Simulation summary

NiAs-type scandium monotelluride ([1-100] axis strained by +2%, remaining dimensions unchanged) was studied in HSE06, where its theoretical band-gap energy equals 0.00 eV.
RuTi2 (space group P4/mmm) was studied in PET-OMAD-S (machine-learned potential), where its enthalpy of formation equals -0.49 eV/atom.
MgScSe2 (space group P4/mmm) was studied in GGA-PBEsol, where its Debye temperature from elastic wave velocities equals 358.6 K.
Ga3InAs4 (space group Pmm2) was studied in SevenNet-0 (machine-learned potential), where its enthalpy of formation equals -0.31 eV/atom.
Within HISS, Zn2Cu2CaB (space group P4/mmm) (same cell size and shape as CaRu2Zn2B) is found to have a DOS within ~0.2 eV of EF of 0.214 states/eV per atom.
AlCdNO (space group Pmc21) was studied in r²SCAN+D3(BJ)-ATM, where its low-frequency dielectric constant equals 9.6.
AlScNAs (space group R3m) was studied in rev-vdW-DF2, where its theoretical band-gap energy equals 0.00 eV.
Within HSE06, AlZnTa2 (space group Amm2) (ε_biax = +3% in the (001) plane) is found to have a volume per atom of 16.9 A^3/atom.
Within HSE06, HgSn2Pb2Se5 (space group Cm) (same cell size and shape as Pb2Sn2HgS5) is found to have a theoretical minimum direct energy gap of 0.574 eV.
In3GaAs4 (space group Amm2) was studied in GGA-PBEsol, where its volume per atom equals 26.8 A^3/atom.
Within r²SCAN, Al2Ga4Sb3As3 (space group P-4m2) is found to have an enthalpy of formation of -0.34 eV/atom.
SnZr3O8 (space group P-43m) was studied in GGA-PBEsol, where its lowest zone-centre optic mode frequency (negative when imaginary) equals 118.7 1/cm, its average κL at 300 K equals 4.608 W/mK and its mean κ_lat of the monoisotopic crystal at T = 300 K equals 4.632 W/mK.
Within PET-OMat-S (machine-learned potential), SnGe3Si2N8 (space group R-3m) (remark: without LO-TO splitting) is found to have a highest optical phonon frequency at Γ of 805 1/cm.
Within r²SCAN, Pt7PdGe2 (space group Cm) is found to have an enthalpy of formation of -0.25 eV/atom.
Within GGA-PBEsol, TiFeCoSi (space group F-43m) (+0.75% biaxial strain in the (001) plane) (remark: without LO-TO splitting) is found to have a highest optical phonon frequency at Γ of 343 1/cm.
Au4Se4IBr3 (space group P1) was studied in PBEsol+SOC, where its theoretical minimum direct energy gap equals 0.496 eV.
CdHg4S5 (space group I-4m2) was studied in HSE06, where its theoretical minimum direct energy gap equals 0.680 eV.
La2AgCuSi2 (space group P-6m2) was studied in PET-OMat-S (machine-learned potential) (remark: without LO-TO splitting), where its highest optical phonon frequency at Γ equals 291 1/cm.
RuCaO4F (space group C2/m) was studied in SevenNet-l3i5 (machine-learned potential) (remark: without LO-TO splitting), where its highest optical phonon frequency at Γ equals 868 1/cm.
Ga3Zn3V (space group R-3m) was studied in WC, where its DOS within ~0.2 eV of EF equals 0.269 states/eV per atom.
Within HSE06, Cs3RbCu2P2 (space group Pm) is found to have a theoretical minimum direct energy gap of 1.685 eV.
Within HSE06, AlInLi2SeS3 (space group P1) (remark: doubtful: it includes the strain energy of another functional's geometry) is found to have an energy of mixing ΔE_mix (reference states: Li2InAlSe4 and Li2InAlS4, both in space group I-4) of 3.256 meV atom⁻¹.
Within HSE06, CaAgSn3 (space group I4mm) is found to have a lowest zone-centre optic mode frequency (negative when imaginary) of 25.53 1/cm.
Within HSE06, Zn5SeTe4 (space group Imm2) is found to have a theoretical band-gap energy of 2.05 eV.
Within HISS, InHf3 (space group Fmmm) is found to have a highest zone-center phonon frequency of the computed cell of 169.7 1/cm.
GaAcSrO4 (space group I4mm) (same cell size and shape as SrAcAlO4) was studied in r²SCAN+D4, where its theoretical band-gap energy equals 3.86 eV.
Within GLLB-SC, HfZr2SiC4 (space group P3m1) is found to have a theoretical band-gap energy of 1.63 eV.
Sc3LiIn3Si2 (space group P-62m) was studied in AM05, where its volume per atom equals 18.8 A^3/atom.
CdPb3Se4 (space group C2/m) was studied in GGA-PBEsol, where its lowest zone-centre optic mode frequency (negative when imaginary) equals 47.70 1/cm.
Within optPBE-vdW, ThLiNTe (space group R-3m) is found to have a volume per atom of 21.8 A^3/atom.
Within SevenNet-0 (machine-learned potential), CrMn2Mo3V6 (space group Cmmm) is found to have an enthalpy of formation of -0.18 eV/atom.
Within GGA-PBEsol, NiAu5 (space group P4/mmm) (remark: without LO-TO splitting) is found to have a highest optical phonon frequency at Γ of 219 1/cm.